DFT results

Q: What does r2SCAN on HSE06 geometries give for the point defect W_Si in 4H-silicon carbide (4H polytype, charge 0, spin 1, on the quasi-cubic site of Si, about C3v symmetry, nucleus: C with 3 Si at 1.87 to 1.88 Å and 1 W at 2.07 Å, 2.07 Å from the atom with the most spin) (remark: in a test radical the isotropic part was over 25% off the all-electron value)?
A: The carbon-13 contact hyperfine coupling is -10.9 MHz and the dipolar ¹³C hyperfine coupling constant T (A∥ = a_iso + 2T) is -0.17 MHz.

Q: What does ωB97X-D3(BJ) give for gaseous IrOCl2 (name: dichlorooxoiridium)?
A: The Ir Hirshfeld charge is 0.38 e, the O Hirshfeld charge is -0.17 e, the Hirshfeld charge on each Cl atom is -0.10 e, the Hirshfeld spin density on Ir is 0.58, the Hirshfeld spin density on O is 0.37 and the Hirshfeld spin population on each Cl atom is 0.02.

Task: estimate the r2SCAN-D4//ωB97X-D3(BJ) result for gaseous H2O2 (name: hydrogen peroxide) (remark: this method's mean absolute error is over its lab check's limit).
Answer: vertical IP 11.30 eV

Task: estimate the r2SCAN+rVV10//rev-vdW-DF2 result for the reaction Ru(MeCp)2(g) + 31 O3(g) → Ru(s) + 12 CO2(g) + 31 O2(g) + 7 H2O(g) (remark: this method missed its lab check, putting depositions too far uphill).
Answer: reaction energy from total electronic energies -119.50 eV, reaction free energy ΔG(T = 200 °C, p_i = 1 bar for each gas) -131.40 eV, reaction free energy ΔG(T = 300 °C, p_i = 1 bar for each gas) -134.01 eV and reaction free energy ΔG(T = 400 °C, p_i = 1 bar for each gas) -136.54 eV

Q: What does HSE06 on r2SCAN geometries give for an In atom (bonded to 5 O; to 6 O without the defect; 2.60 Å from the defect) at an O vacancy (charge +2; the missing O was bonded to 3 In and 1 Ga; nearest metals Ga at 2.1 Å, In at 2.5 Å, In at 2.5 Å, In at 2.6 Å and Zn at 2.8 Å) in amorphous In-Ga-Zn oxide (In:Ga:Zn = 4:1:1) (remark: such values missed their lab check, which had only other elements; a learned potential made the glass)?
A: The ¹¹⁵In quadrupolar coupling constant C_Q is -263 MHz.

Task: estimate the HSE06 ΔSCF on r2SCAN geometries result for a Zn atom (neighbours O at 1.89, 1.96, 1.99 and 2.02 Å; nearest metal In at 2.98 Å) in amorphous InGaZnO_x (In/Ga/Zn molar ratio 3/2/1) (undefected host, quenched structure no. 2) (remark: not checked against measurements; a learned potential made the glass).
Answer: Zn 2p XPS binding energy shift vs. the mean over Zn atoms in the defect-free film -0.29 eV

Task: estimate the HSE06 (partly with r2SCAN force constants) + T-matrix and Boltzmann transport result for interstitial K in diamond cubic Si in Fd-3m (charge +1, no free-carrier scattering, 1e20 defects/cm³) (remark: the same calculation in r2SCAN missed its lab check on dopants that give free carriers).
Answer: mean defect-induced phonon scattering rate at 1 THz 0.10 ns⁻¹, mean defect-induced phonon scattering rate at 1.5 THz 0.58 ns⁻¹, mean defect-induced phonon scattering rate at 2 THz 2.3 ns⁻¹, mean defect-induced phonon scattering rate at 3 THz 26 ns⁻¹, mean defect-induced phonon scattering rate at 4 THz 100 ns⁻¹ and mean defect-induced phonon scattering rate at 6 THz 200 ns⁻¹

Q: What does r2SCAN on HSE06 geometries give for the point defect Co_Ga in beta-gallium oxide (defect charge +1, S = 1/2, Ga position (6 × O, d_avg = 2.00 Å), ~Cs point symmetry)?
A: The total spin population on the Co atoms is 0.83 electrons, the total spin population on the Ga atoms is 0.00 electrons and the total spin population on the O atoms is 0.17 electrons.

Task: estimate the DD-PBE0 on HSE06 geometries result for Al on Sn's site in rutile SnO2 in P42/mnm (charge 0, spin 1/2, about C2v symmetry, nucleus: Sn with 6 O at 2.07 to 2.10 Å, 3.67 Å from the atom with the most spin, mean of 2 alike).
Answer: atomic spin population (Voronoi partitioning) -0.001 electrons

Q: What does ωB97M-V//ωB97X-D3(BJ) give for the gas-phase dissociation HfCp2Me2⁺ → HfCpMe2 + Cp⁺ (remark: not checked against measurements)?
A: The ΔE_diss(0 K) is 5.01 eV.

Task: estimate the r2SCAN+rVV10 result for the reaction Si-Si + H2O → Si-OH + H-Si of one molecule with one Si-Si bond in non-crystalline SiC hydrogenated to 42 at.% H (cell formula Si₄₀C₄₄H₆₀) (at one 2.4 Å bond picked as typical, with the attacked Si bonded to 1 H, 1 C and 2 Si, and the leaving Si to 3 C and 1 Si at angles of 89°, 111° and 119° to the bond, before the molecule comes) (remark: the glass is a bond-switching model).
Answer: Bader charge on Si at the site of attack 1.09 e and q_Bader(leaving Si) 2.21 e

Q: What does CCSD(T)//ωB97X-D3(BJ) give for gaseous GaH3(SMe2) (name: (dimethyl sulfide)trihydridogallium) (remark: not checked against measurements; the ion is at best metastable)?
A: The E(neutral) − E(anion) at the optimised anion geometry (weakly bound fragments) is 1.14 eV.